First-principles data

crystal & case & method & remark & base-10 logarithm of the forward reaction rate (s⁻¹ per vacant site) for the gaseous reactant at 1 Torr and 100 °C & base-10 logarithm of the forward reaction rate (s⁻¹ per vacant site) for the gaseous reactant at 1 Torr and 200 °C & base-10 logarithm of the forward reaction rate (s⁻¹ per vacant site) for the gaseous reactant at 1 Torr and 300 °C & base-10 logarithm of the forward reaction rate (s⁻¹ per vacant site) for the gaseous reactant at 1 Torr and 400 °C & log10 of the first-order rate constant in s⁻¹ for barrier crossing from the adsorbed state at 100 °C & log10 of the first-order rate constant in s⁻¹ for barrier crossing from the adsorbed state at 200 °C \\
\hline
(101)-oriented alpha-cristobalite SiO$_{2}$ with a silanol number of 4.9 OH/nm2 (all single silanols) & reaction O-H* + GeCl4 → O-GeCl3* + HCl (first ligand exchange), 1.63 nm² cell & transition-state theory on HSE06-D3(BJ)//r²SCAN+rVV10 & r2SCAN+rVV10 missed its lab check on barriers; a higher saddle may lie on the way & -4.2 & -3.2 & -2.5 & -2.0 & 0.8 & 3.1 \\
(2×1) dimer reconstruction of silicon (100) bearing one chemisorbed hydrogen atom on each dimer atom & reaction Si-H* + SiH4 → Si-SiH3* + H2 (ligand exchange on a hydrogen-ended surface), 1.18 nm² cell & transition-state theory on HSE06-D3(BJ)//r²SCAN+rVV10 & not checked against measurements & -26.4 & -20.1 & -16.0 & -13.1 & -21.0 & -14.0 \\